Computed values

Cs3Zn2PaO6 (P-3m1, trigonal); DFT (r2SCAN); r2SCAN gap without the coupling 2.64 eV
Sr2YAgSe4 (P2/m, monoclinic); DFT (r2SCAN); r2SCAN gap without the coupling 1.04 eV
Li3Y3TiS8 (R-3m); DFT (r2SCAN); r2SCAN gap without the coupling 1.44 eV
C24H32Lu2O22 (P-1, triclinic); DFT (r2SCAN); r2SCAN gap without the coupling 3.45 eV